DFT results

compound; space group; system; method; remark; electron effective mass m* [mₑ]; measured
ZrHfSi2O8; I-4m2; (110) biaxial strain, ε = -3%; DFT (PBE); -; 1.61; -
TiO2(B); C2/m; uniaxially strained by +3.6% along [010], zero transverse strain; GFN1-xTB (tight binding); doubtful; 2.80; unstrained TiO2 (anatase, I41/amd): electron mass = 1 m_e (single crystal)
rock-salt TlBr; Fm-3m; on the lattice of TlI; AM05; -; 0.36; unstrained TlBr (Pm-3m): electron mass = 0.52 m_e (polaron mass, low temperature, cyclotron resonance)
AlGaSc2O6; P-6m2; -; DFT (PBE); -; 0.56; -
alpha-AlCaF5; C2/c; -; GLLB-SC; -; 0.64; -
W2SSe3; -; nanosheet; GFN1-xTB (tight binding); -; 0.46; -
BaGeO3; R32; -; PBE+D3; -; 0.38; -
Sn3PO4F3; R3; (0001) biaxial strain, ε = +0.5%; DFT (LDA); doubtful; 0.92; -